Calculated properties

1. Cs5KSb2 (space group P-6m2): SevenNet-0 (machine-learned potential) lowest zone-center optical phonon frequency (negative if imaginary) 18.98 cm^-1